formula  case  method  remark  result
the aqueous cleavage of the Ge-H bond of GeH3-H by F⁻ with NH4⁺  3 further explicit waters, etchant at 1 mol/L, its parts already together, direct path with no adduct  LC-ωPBE-D3(BJ)/SMD//B3LYP-D4  this method missed its lab check; the change with temperature is unreliable; ωB97M-V's barriers for Ge and SiGe are far above those from measured etch rates  per-bond log10 TST rate (rate in s⁻¹) for 1 M preassociated etchant at T = 80 °C -11.2
OH⁻-induced cleavage of the Si-C bond of SiF3-CH2OH in water (cluster model of an as-deposited or plasma-treated low-k film)  3 additional explicit H₂O, etchant at 1 mol L⁻¹, associative reaction path  ωB97M-V/C-PCM//B3LYP-D4  this method missed its lab check; the change with temperature is unreliable  log10 of the pseudo-first-order Eyring rate constant per bond in s⁻¹ at 80 °C and 1 mol/L etchant -7.5
acidic In–P hydrolysis (cluster: In(OH)2(H2O)-PH2, model for: InP, etchant: aq. H3O⁺)  1 explicit waters beyond the reactants, c(etchant) = 1 mol/L, hydrolysis  ωB97M-V/C-PCM//B3LYP-D4  this method missed its lab check; the change with temperature is unreliable; the metal has fewer neighbors than in many solids, so may react far more easily than its film; the metal may hold too few waters; with so few waters the barrier may be far off; ωB97M-V's barriers on metals are below measured ones  log10 of the pseudo-first-order Eyring rate constant per bond in s⁻¹ at 80 °C and 1 mol/L etchant -4.9; log10 of the pseudo-first-order Eyring rate constant per bond in s⁻¹ at 160 °C and 1 mol/L etchant -2.0
the aqueous oxidation of the Si-Si bond of SiH(OSiH3)2-SiH3 (a cluster model of silicon's native oxide) by H2O2 with HF  3 further explicit waters, etchant at 1 mol/L, its parts already together, one-step oxidation  LC-ωPBE-D3(BJ)/SMD//B3LYP-D4  this method missed its lab check; the change with temperature is unreliable  per-bond log10 TST rate (rate in s⁻¹) for 1 M preassociated etchant at T = 80 °C -7.6
aqueous oxidation of the Si-B bond of SiH2(OH)-BH3⁻ (a cluster model of boron-doped silicon) by peracetic acid with HF  concerted oxidation pathway, 3 extra explicit waters, 1 mol L⁻¹ pre-associated etchant  PBE0-D3(BJ)/SMD//B3LYP-D4  this method missed its lab check; the change with temperature is unreliable; another of the molecules may react from a side branch more easily  per-bond log10 TST rate (rate in s⁻¹) for 1 M preassociated etchant at T = 80 °C -0.5
aqueous cleavage of the Si-N bond of Si(OSiH3)3-NHSiH3 (a cluster model of silicon oxynitride) by HO2⁻ (keeping its O-O bond)  3 additional explicit H₂O, etchant at 1 mol L⁻¹, associative reaction path  LC-ωPBE-D3(BJ)/SMD//B3LYP-D4  this method missed its lab check; the change with temperature is unreliable; ωB97M-V's Si-N barriers are far below those from measured etch rates  log10 of the pseudo-first-order Eyring rate constant per bond in s⁻¹ at 80 °C and 1 mol/L etchant 6.0
the aqueous cleavage of the Mo-O bond of MoO2(OH)-OMoO2OH (a cluster model of MoO3) by NH3  3 further explicit waters, etchant at 1 mol/L, a path on which the metal first binds the new group  LC-ωPBE-D3(BJ)/SMD//B3LYP-D4  this method missed its lab check; B3LYP-D4 and ωB97M-V disagree, so the saddle may be misplaced; the metal has fewer neighbors than in many solids, so may react far more easily than its film; the metal may hold too few waters; ωB97M-V's barriers on metals are below measured ones; forms with a further bridge, which can be much lower, were left out  log10 of the pseudo-first-order Eyring rate constant per bond in s⁻¹ at 25 °C and 1 mol/L etchant 1.0
wet-etch step in which aqueous H2PO4⁻ breaks the Si-O bond of the SiO2 cluster model Si(OSiH3)3-OSiH3  3 additional explicit H₂O, etchant at 1 mol L⁻¹, associative reaction path  ωB97M-V/C-PCM//B3LYP-D4  this method missed its lab check; the change with temperature is unreliable  log10 of the pseudo-first-order Eyring rate constant per bond in s⁻¹ at 80 °C and 1 mol/L etchant 1.7; log10 of the pseudo-first-order Eyring rate constant per bond in s⁻¹ at 160 °C and 1 mol/L etchant 1.6
the aqueous cleavage of the Si-N bond of SiF3-NHSiF3 (a cluster model of silicon nitride) by OH⁻  3 further explicit waters, etchant at 1 mol/L, associative path  PBE0-D3(BJ)/SMD//B3LYP-D4  this method missed its lab check; the change with temperature is unreliable; ωB97M-V's Si-N barriers are far below those from measured etch rates  log10 of the pseudo-first-order Eyring rate constant per bond in s⁻¹ at 80 °C and 1 mol/L etchant 0.6
hydrolysis of the W–O bond in the WO3 cluster model WO2(OH)-OWO2OH by H2O in aqueous solution  without additional explicit water molecules, etchant 1 mol L⁻¹, hydrolysis route  PBE0-D3(BJ)/SMD//B3LYP-D4  this method missed its lab check; the change with temperature is unreliable; the metal has fewer neighbors than in many solids, so may react far more easily than its film; the metal may hold too few waters; ωB97M-V's barriers on metals are below measured ones; forms with a further bridge, which can be much lower, were left out  log10 of the reaction rate per bond in 1/s from the Eyring equation for pure water at 80 °C 8.2; log10 of the reaction rate per bond in 1/s from the Eyring equation for pure water at 160 °C 8.1
the aqueous cleavage of the In-As bond of In(OH)2(H2O)-AsH2 (a cluster model of InAs) by acid hydrolysis with H3O⁺  6 further explicit waters, etchant at 1 mol/L, hydrolysis  PBE0-D3(BJ)/SMD//B3LYP-D4  this method missed its lab check; the change with temperature is unreliable; the metal has fewer neighbors than in many solids, so may react far more easily than its film; the metal may hold too few waters; ωB97M-V's barriers on metals are below measured ones  log10 of the pseudo-first-order Eyring rate constant per bond in s⁻¹ at 80 °C and 1 mol/L etchant 0.4; log10 of the pseudo-first-order Eyring rate constant per bond in s⁻¹ at 160 °C and 1 mol/L etchant 2.6
the aqueous oxidation of the Ge-H bond of Ge(SiH3)2(OH)-H (a cluster model of SiGe) by HO2⁻  3 further explicit waters, etchant at 1 mol/L, one-step oxidation  ωB97M-V/C-PCM//B3LYP-D4  this method missed its lab check; the change with temperature is unreliable; probably too high, as this functional overestimates saddles with a long O-O bond; ωB97M-V's barriers for Ge and SiGe are far above those from measured etch rates  log10 of the pseudo-first-order Eyring rate constant per bond in s⁻¹ at 80 °C and 1 mol/L etchant -3.8
hydrolysis of the Ge–O bond in the GeO2 cluster model Ge(OH)3-OGe(OH)3 by H2O in aqueous solution  4 additional explicit water molecules, pure water, associative mechanism  LC-ωPBE-D3(BJ)/SMD//B3LYP-D4  this method missed its lab check; the change with temperature is unreliable  log10 of the reaction rate per bond in 1/s from the Eyring equation for pure water at 80 °C 2.3; log10 of the reaction rate per bond in 1/s from the Eyring equation for pure water at 160 °C 1.9
aqueous cleavage of the Si-O bond of Si(OH)3-OB(OH)3⁻ (a cluster model of borosilicate glass) by OH⁻ with N(CH3)4⁺  explicit solvation by 3 extra waters, 1 molar etchant in preassociated form, associative channel  LC-ωPBE-D3(BJ)/SMD//B3LYP-D4  this method missed its lab check; the change with temperature is unreliable  per-bond log10 TST rate (rate in s⁻¹) for 1 M preassociated etchant at T = 80 °C 2.2
Si–N scission of a water-solvated silicon nitride cluster (Si(NH2)(OH)2-N(SiH3)2) by H3PO4 in combination with the H3O⁺ cation  explicit solvation by 3 extra waters, 1 molar etchant in preassociated form, associative channel  ωB97M-V/C-PCM//B3LYP-D4  this method missed its lab check; the change with temperature is unreliable; probably overstates the barrier, as another protonated group would leave first; ωB97M-V's Si-N barriers are far below those from measured etch rates  per-bond log10 TST rate (rate in s⁻¹) for 1 M preassociated etchant at T = 80 °C 4.2; per-bond log10 TST rate (rate in s⁻¹) for 1 M preassociated etchant at T = 160 °C 5.1
cleavage of the Ge–O bond by HF in water for the Ge(OH)3-OGe(OH)3 cluster model of GeO2  no further explicit waters, etchant at 1 mol/L, associative path  r2SCAN-D4/SMD//B3LYP-D4  this method missed its lab check; the change with temperature is unreliable  log10 of the pseudo-first-order Eyring rate constant per bond in s⁻¹ at 80 °C and 1 mol/L etchant 3.4
Si-H bond of SiH3-H broken by aqueous HF2⁻ in the presence of NH4⁺  explicit solvation by 3 extra waters, 1 molar etchant in preassociated form, associative channel  ωB97M-V/C-PCM//B3LYP-D4  this method missed its lab check; the change with temperature is unreliable  per-bond log10 TST rate (rate in s⁻¹) for 1 M preassociated etchant at T = 80 °C 0.5
aqueous cleavage of the Si-H bond of Si-H on the dimer of a nine-atom cage cut from Si(100) and capped with H (a cluster model of silicon) by HF2⁻ with NH4⁺  explicit solvation by 3 extra waters, 1 molar etchant in preassociated form, associative channel  ωB97M-V/C-PCM//B3LYP-D4  this method missed its lab check; the change with temperature is unreliable  per-bond log10 TST rate (rate in s⁻¹) for 1 M preassociated etchant at T = 80 °C -6.6
the aqueous cleavage of the Si-Si bond of SiH(OH)-Si on an edge of a ten-atom cage cut from silicon and capped with H, as on a (100) face (a cluster model of silicon) by F⁻ with NH4⁺  3 further explicit waters, etchant at 1 mol/L, its parts already together, associative path  PBE0-D3(BJ)/SMD//B3LYP-D4  this method missed its lab check; the change with temperature is unreliable; B3LYP-D4 and ωB97M-V disagree, so the saddle may be misplaced  per-bond log10 TST rate (rate in s⁻¹) for 1 M preassociated etchant at T = 80 °C 3.9
the aqueous cleavage of the Ge-O bond of Ge(OH)-OGeOH (a cluster model of GeO) by acid hydrolysis with H3O⁺  3 further explicit waters, etchant at 1 mol/L, associative path  r2SCAN-D4/SMD//B3LYP-D4  this method missed its lab check; the change with temperature is unreliable  log10 of the pseudo-first-order Eyring rate constant per bond in s⁻¹ at 80 °C and 1 mol/L etchant 7.6; log10 of the pseudo-first-order Eyring rate constant per bond in s⁻¹ at 160 °C and 1 mol/L etchant 6.8
the aqueous cleavage of the Sn-O bond of Sn(OH)3-OGa(OH)2(H2O) (a cluster model of an oxide of In, Ga, Zn or Sn, such as IGZO or ITO) by HCl  3 further explicit waters, etchant at 1 mol/L, its parts already together, a path on which the metal first binds the new group  ωB97M-V/C-PCM//B3LYP-D4  this method missed its lab check; the metal has fewer neighbors than in many solids, so may react far more easily than its film; the metal may hold too few waters; ωB97M-V's barriers on metals are below measured ones; forms with a further bridge, which can be much lower, were left out  per-bond log10 TST rate (rate in s⁻¹) for 1 M preassociated etchant at T = 25 °C 3.2
the aqueous cleavage of the Ge-O bond of Ge(GeH3)3-OH (a cluster model of germanium) by HCl  3 further explicit waters, etchant at 1 mol/L, its parts already together, direct path with no adduct  ωB97M-V/C-PCM//B3LYP-D4  this method missed its lab check; the change with temperature is unreliable; a deeper minimum may come first, from which it would be higher  per-bond log10 TST rate (rate in s⁻¹) for 1 M preassociated etchant at T = 80 °C 7.0
aqueous cleavage of the Si-O bond of Si(OH)3-OSO2OH (a cluster model of SiO2 in sulfuric acid) by H3PO4 with H3O⁺  explicit solvation by 3 extra waters, 1 molar etchant in preassociated form, associative channel  r2SCAN-D4/SMD//B3LYP-D4  this method missed its lab check; the change with temperature is unreliable  per-bond log10 TST rate (rate in s⁻¹) for 1 M preassociated etchant at T = 80 °C 6.2; per-bond log10 TST rate (rate in s⁻¹) for 1 M preassociated etchant at T = 160 °C 6.1
OH⁻-mediated Ge–Ge scission of Ge(SiH3)2(OH)-GeH3 (a cluster representing SiGe) in aqueous medium  3 additional explicit H₂O, etchant at 1 mol L⁻¹, associative reaction path  ωB97M-V/C-PCM//B3LYP-D4  this method missed its lab check; the change with temperature is unreliable; ωB97M-V's barriers for Ge and SiGe are far above those from measured etch rates  log10 of the pseudo-first-order Eyring rate constant per bond in s⁻¹ at 80 °C and 1 mol/L etchant 0.6
wet-etch step in which aqueous HF2⁻ breaks the Si-O bond of the SiGe cluster model SiH2(GeH3)-OH  3 additional explicit H₂O, etchant at 1 mol L⁻¹, associative reaction path  DLPNO-CCSD(T)/CBS//B3LYP-D4 plus ωB97M-V/SMD solvation  this method missed its lab check; the change with temperature is unreliable; rough, as its top isn't a saddle  log10 of the pseudo-first-order Eyring rate constant per bond in s⁻¹ at 80 °C and 1 mol/L etchant 3.0
breaking of the Al-O bond by HCl(aq) in aluminum silicate modeled as the cluster Al(OH)2(H2O)-OSi(OH)3  pathway with the new ligand coordinating to the metal first, 3 additional explicit waters, preformed etchant complex at 1 mol/L  ωB97M-V/C-PCM//B3LYP-D4  this method missed its lab check; the change with temperature is unreliable; the metal has fewer neighbors than in many solids, so may react far more easily than its film; the metal may hold too few waters; ωB97M-V's barriers on metals are below measured ones; forms with a further bridge, which can be much lower, were left out  per-bond log10 TST rate (rate in s⁻¹) for 1 M preassociated etchant at T = 80 °C 4.2
Si–O scission by H2PO4⁻(aq) at the Si(OH)2-O linkage of the ring cluster Si(OH)2O(SiH2O) representing strained SiO2  3 additional explicit H₂O, etchant at 1 mol L⁻¹, associative reaction path  ωB97M-V/C-PCM//B3LYP-D4  this method missed its lab check; the change with temperature is unreliable  log10 of the pseudo-first-order Eyring rate constant per bond in s⁻¹ at 80 °C and 1 mol/L etchant 11.9; log10 of the pseudo-first-order Eyring rate constant per bond in s⁻¹ at 160 °C and 1 mol/L etchant 10.3
the aqueous cleavage of the Si-Ge bond of Si(OH)3-GeH3 (a cluster model of SiGe) by F⁻ with NH4⁺  3 further explicit waters, etchant at 1 mol/L, its parts already together, associative path  PBE0-D3(BJ)/SMD//B3LYP-D4  this method missed its lab check; the change with temperature is unreliable; ωB97M-V's barriers for Ge and SiGe are far above those from measured etch rates  per-bond log10 TST rate (rate in s⁻¹) for 1 M preassociated etchant at T = 80 °C 5.6
aqueous OH⁻ attack on the Si-H bond of Si(SiH3)2F-H, a cluster model of silicon, in the presence of N(CH3)4⁺  explicit solvation by 3 extra waters, 1 molar etchant in preassociated form, associative channel  PBE0-D3(BJ)/SMD//B3LYP-D4  this method missed its lab check; the change with temperature is unreliable  per-bond log10 TST rate (rate in s⁻¹) for 1 M preassociated etchant at T = 80 °C 7.3
the aqueous cleavage of the Si-O bond of Si(OSiH3)F2-OSiH3 (a cluster model of SiO2) by H3PO4  2 further explicit waters, etchant at 1 mol/L, associative path  LC-ωPBE-D3(BJ)/SMD//B3LYP-D4  this method missed its lab check; the change with temperature is unreliable  log10 of the pseudo-first-order Eyring rate constant per bond in s⁻¹ at 80 °C and 1 mol/L etchant 2.5; log10 of the pseudo-first-order Eyring rate constant per bond in s⁻¹ at 160 °C and 1 mol/L etchant 2.6
cleavage of the Si-Si linkage in the Si cluster model SiH3-SiH3 by H2O in aqueous solution  6 additional explicit water molecules, pure water, associative mechanism  LC-ωPBE-D3(BJ)/SMD//B3LYP-D4  this method missed its lab check; the change with temperature is unreliable  log10 of the reaction rate per bond in 1/s from the Eyring equation for pure water at 80 °C -7.7; log10 of the reaction rate per bond in 1/s from the Eyring equation for pure water at 160 °C -5.4
the aqueous cleavage of the Ge-Ge bond of GeH-Ge at a corner of a ten-atom cage cut from germanium and capped with H, as on a (111) face (a cluster model of germanium) by HF2⁻  3 further explicit waters, etchant at 1 mol/L, direct path with no adduct  r2SCAN-D4/SMD//B3LYP-D4  this method missed its lab check; the change with temperature is unreliable; rough, as its top isn't a saddle; ωB97M-V's barriers for Ge and SiGe are far above those from measured etch rates  log10 of the pseudo-first-order Eyring rate constant per bond in s⁻¹ at 80 °C and 1 mol/L etchant -10.8